{"compound": "SiH3N(CH3)2 adsorbed on Ni-terminated δ-Ni2Si(100) (axes b < a < c) precovered with 13.4 Si per nm²", "system": "A = 1.05 nm²", "method": "rev-vdW-DF2", "remark": "this method missed its lab check on clean surfaces; the surface itself rearranges", "adsorbate binding energy (negative = attractive) [eV]": -1.00}
{"compound": "aqueous reaction of HF with Si(OH)3–NHSi(NH2)3 (a molecular model of silicon nitride) to cleave the Si–N linkage", "system": "with 3 extra explicit water molecules and 1 M etchant, via an associative route", "method": "ωB97M-V/SMD//B3LYP-D4", "remark": "this method missed its lab check", "relative electronic energy of the pre-reactive complex (separated reactants set to zero) [kJ mol⁻¹]": -83.0, "electronic energy of the Si–F bond-forming first transition state with respect to the separated reactants [kJ mol⁻¹]": -32.2, "electronic energy of the adduct intermediate relative to the separated reactants [kJ mol⁻¹]": -87.9, "electronic energy of the second transition state (Si–N bond breaking) with respect to the isolated reactants [kJ mol⁻¹]": -77.9, "ΔEel(separated reactants → product complex) [kJ mol⁻¹]": -89.1}
{"compound": "a-In-Zn-O (cation ratio In:Zn = 1:1)", "system": "Zn atom (bonded to 4 O at 1.85 to 1.99 Å), melt-quench model no. 5, without defects", "method": "r²SCAN", "remark": "such values missed their lab check; a learned potential made the glass", "electric quadrupole interaction constant C_Q(⁶⁷Zn) [MHz]": -22.9, "asymmetry ηQ of the quadrupole coupling tensor": 0.77}
{"compound": "O-adsorbed Ir(100) (θ = 13.6 O/nm², initially adsorbate-free surface)", "system": "removal of one surface atom as IrO2(g), cell area 1.18 nm²", "method": "RPBE//r2SCAN+rVV10", "remark": "not checked against measurements; an upper bound", "energy required for removal at the least strongly held site found, any ligands being taken from the surface [eV]": 2.94}